Calculated properties

a shorted capacitor of wurtzite Al0.86B0.14N (0001) between Al(111) electrodes (8 cation planes thick, ordered alloy with zigzag chains of the rarer cation, fcc Al strained to fit the film, abrupt single-domain model) was studied in r²SCAN+rVV10 (remark: not checked against measurements), where its lower principal misfit strain in the electrode fitted to the film (+ tensile, − compressive) equals -5.2 % and its maximum principal strain of the electrode matched to the film (tensile positive) equals -4.9 %.
The reaction SiH2Br2(g) → SiH2Br* + Br* (dissociative adsorption; SiH2Br goes to the Si rest atom and Br to the Si adatom) at an adatom and the nearest rest atom (bare Si and bare Si) on clean Si(111)-2×2 with adatoms (1.54 nm² cell) was studied in r²SCAN+rVV10, where its TS distance between the two Si atoms that become bonded equals 2.47 Å, its R(Br-Si) in the transition-state geometry, new bond equals 2.82 Å, its TS bond length of the Si–Br bond that is cleaved equals 2.49 Å and its lower bound on the size of the imaginary frequency along the reaction coordinate at the TS equals 111 cm^-1.
Within r2SCAN, an O atom (bonded to 1 Ga and 2 Zn; 3.15 Å from the defect) at an O vacancy holding one H (charge +1; as H on metal; the missing O was bonded to 4 Zn; nearest metals Zn at 1.6 Å, Zn at 2.0 Å, Zn at 2.1 Å, Zn at 2.9 Å and Zn at 3.5 Å) in amorphous Ga-Zn oxide (Ga:Zn = 1:5) (remark: not checked against measurements; a learned potential made the glass; without the cell's charged background, about 0.2 eV higher per unit of positive charge; with the core hole its sign may differ) is found to have an initial-state O 1s binding energy relative to the average for oxygen in the defect-free film of -0.14 eV and a ΔE$_B$(O 1s, initial state) with respect to the same site in the defect-free cell of 0.14 eV.
Within TASK, N on O's site with added H near the interface of amorphous Al2O3 on amorphous In3GaZn2O8 (6.9 Å into the amorphous In3GaZn2O8 from interface 1) (remark: one site in one model; a metastable level in HSE06; the glass itself may hold the carrier; the same calculation in HSE06 missed its lab check) is found to have an E(+1/0) − E$_V$, with E$_V$ of amorphous In$_3$GaZn$_2$O$_8$ of 0.12 eV.
Ge(111):H, one H on each top Ge atom, after substituting Br for 2.4 H per nm² (surface area of 1.25 nm² per cell) was studied in rev-vdW-DF2//r²SCAN+rVV10 (remark: r2SCAN+rVV10 missed its lab check on level shifts), where its vacuum level offset between the modified and unmodified surfaces (modified minus unmodified), referenced to the bulk-like region of the slab equals 0.71 eV.
Within HSE06 on r²SCAN geometries, an O atom (bonded to 2 In and 1 Ga; 3.19 Å from the defect) at an O vacancy holding one H (charge +1; as H on metal; the missing O was bonded to 3 In and 1 Zn; nearest metals In at 2.1 Å, In at 2.2 Å, Zn at 2.6 Å, In at 2.7 Å and Zn at 2.9 Å) in amorphous 3:1:1 indium-gallium-zinc oxide (remark: such values missed their lab check; a learned potential made the glass) is found to have a ¹⁷O C_Q of 5.67 MHz.
Within r2SCAN, an isolated [100] wire in vacuum, 1.17 nm in diameter, of orthorhombic PtSi (Pnma) (40 atoms per unit cell, composition Pt$_{20}$Si$_{20}$, T = 300 K, transport along the wire axis, projected onto atomic spheres) (remark: partly reconstructed from the ideal cut) is found to have a ballistic conductance fraction at undercoordinated sites of 58.0 %.
Within RPBE on rescaled r²SCAN geometries, B at an interstitial site (B$_\text{i}$) in cubic AuAl$_2$ (Fm$\bar{3}$m) (additional low-energy B_i geometry, neighbours Au ×1 and Al ×4, nearest pristine-lattice Au site at 1.40 Å) (remark: not checked against measurements; the lowest interstitial has a host atom off its site, which may take a high barrier to reach) is found to have a site energy relative to the r2SCAN minimum, B surrounded by 8 Al with displaced host Au, ZPE-uncorrected of 0.08 eV.
Within HSE06, an In atom (bonded to 5 O at 2.07 to 2.33 Å; 2.9 Å from the defect's centre; 2.2 Å into the amorphous InGa3Zn2O8 from the interface) at a Ga vacancy with added 2 H (charge -1; 2.9 Å into the amorphous InGa3Zn2O8 from the interface) in a stack of amorphous HfO$_2$/amorphous InGa$_3$Zn$_2$O$_8$ heterostructure (remark: one small model of the interface; includes a wider rearrangement of the stack) is found to have an IAO partial charge on In in the ground state of 1.15 e.
a shorted capacitor of tetragonal (P4mm) KNbO3 (001) between Co-ended CoAl(001) electrodes (16 cation planes thick, ending in NbO2 below and KO above, CsCl-type CoAl strained to fit the film, abrupt single-domain model, polarized toward the top interface) was studied in PBEsol on r²SCAN+rVV10 geometries (remark: not checked against measurements; carriers spilled into the film in r2SCAN+rVV10, so barriers and fields reflect a pinned band edge, not the interface), where its out-of-plane E-field in the film (negative if depolarizing) equals -1.7 MV/cm.
The reaction As(CH3)3(g) → As(CH3)2* + CH3* (dissociative adsorption; As(CH3)2 goes to the P atom and CH3 to the In atom) at two bonded surface atoms (bare In and bare P) on pristine (110) facet of InP (in-plane supercell area of 1.47 nm²) was studied in r²SCAN+rVV10 (remark: its k-points omit Γ, so the gap may be too wide), where its calculated thin-slab E$_g$ including surface states prior to reaction equals 1.96 eV, its calculated thin-slab E$_g$ at the TS including surface states equals 1.03 eV and its calculated post-reaction bandgap of the thin slab with surface states included and the products still adsorbed equals 2.01 eV.
Within r²SCAN+rVV10 on rescaled r²SCAN geometries, S bound to the Ru vacancy in tetragonal Ru$_2$Al$_3$ (I4/mmm) (S coordinated by 4 Ru and 5 Al, one Al displaced from its site onto the Ru sublattice, vacancy formation energy included, S from H$_2$S with H$_2$ as by-product, removed Ru referenced to elemental Ru) (remark: not checked against measurements) is found to have a solution energy without ZPE correction of 1.63 eV and an energy of solution corrected for zero-point vibrations using r2SCAN frequencies of 1.56 eV.